Computed values

| compound | space group | system | method | remark | substitutional energy [eV] |
|---|---|---|---|---|---|
| cassiterite (tin(IV) oxide) | - | rhodium on the tin site, 1-in-16 replacement | HSE06 | - | 3.10 |
| monoclinic Ba3NF3 | P21/m | phosphorus on the nitrogen site, 1-in-4 replacement | optB88-vdW | doubtful: it includes the strain energy of another functional's geometry | 0.44 |
| NaScIn2Cl6 | R3 | Mg substituting for In (site 2 of 2), 1 in 8 | r2SCAN+rVV10 | doubtful | -0.34 |
| hexagonal ScTaN2 | P63/mmc | yttrium on the scandium site, 1-in-8 replacement | PBEsol | - | 1.07 |
| triclinic In5AlNP5 | P1 | oxygen on the nitrogen site, 1-in-4 replacement | optB86b-vdW | doubtful: it includes the strain energy of another functional's geometry | -2.60 |
| Ti2FeCoSb2 | P-4m2 | W substituting for Ti, 1 in 8 | r2SCAN | doubtful | 1.52 |
| rhombohedral La2CuAl6Si4 | R-3m | calcium on the lanthanum site, 1-in-8 replacement | optB88-vdW | - | 0.38 |
| cubic Ti3Zn3N | Fd-3m | phosphorus on the nitrogen site, 1-in-4 replacement | r2SCAN | - | 2.02 |
| FeSi-type cobalt monosilicide | - | niobium on the silicon site, 1-in-16 replacement | r2SCAN | - | 1.67 |
| trigonal RbSe | P31m | tellurium on the selenium site (site 2 of 2), 1-in-18 replacement | r2SCAN | - | 0.22 |
| L12 trinickel aluminide | - | lead on the nickel site, 1-in-24 replacement | HSE06 | doubtful: the cell isn't fully relaxed | 2.57 |
| tetragonal Ni4GeSi | P4mm | platinum on the nickel site (12-fold site), 1-in-16 replacement | SCAN+rVV10 | doubtful: it includes the strain energy of another functional's geometry | 0.09 |
| La3NiIn5 | P31m | Sn substituting for In (9-fold site), 1 in 15 | HSE06 | - | -0.39 |
| monoclinic zirconium tritelluride | P21/m | sulfur on the tellurium site (site 1 of 3), 1-in-24 replacement | HSE06+D3(BJ) | - | -0.69 |
| orthorhombic Pd2B | Pnnm | aluminum on the palladium site, 1-in-16 replacement | HSE06 | doubtful: it includes the strain energy of another functional's geometry | 0.88 |
| tetragonal zinc germanium diarsenide | P-4m2 | aluminum on the germanium site, 1-in-8 replacement | LDA | doubtful: it includes the strain energy of another functional's geometry | -0.61 |